DFT results

Crystal; Space group; System; Theory; Result
thallium mercury aluminum chloride TlHgAlCl4; C2/m; -; r2SCAN+rVV10; "field gradient Vzz (Hg) -3.01 ×10²¹ V/m²; field gradient's asymmetry (Hg) 0.33; quadrupole coupling size (Hg) 28.1 MHz; highest NQR line (Hg) 14.3 MHz"
4H-SnS2; -; valence-band holes; HSE06 + SOC; "Seebeck coefficient at 300 K (doping 1e+18 per cm³) 728 μV/K; Seebeck coefficient at 300 K (doping 1e+19 per cm³) 529 μV/K; Seebeck coefficient at 300 K (doping 1e+20 per cm³) 332 μV/K; Seebeck coefficient at 300 K (doping 1e+21 per cm³) 149 μV/K"